monoclinic Bi2(SeO3)2(SeO4) (C2/c, No. 15), (31-1) facet / r²SCAN+rVV10 (remark: perhaps lowered by a distortion) / E_surf: 0.44 J m⁻²
MgCr2S4 (Fd-3m), (311) surface / r²SCAN+rVV10 / E_surf: 1.14 J m⁻²